Simulation summary

Al4As3P (P-43m, cubic)
functional: PBE
incompressibility: 71 GPa

TaW3Mo2 (Amm2)
functional: EAM (force field)
incompressibility: 276 GPa